Computed values

We ran PBEsol on zinc blende beryllium selenide (at 8 gigapascals) and found that its bulk modulus B0 is 110 GPa. Experiment gives BeSe (F-43m) at ambient pressure a bulk modulus of 92.2 GPa. We ran PBEsol on C15 SrPd2 and found that its bulk modulus B0 is 98 GPa.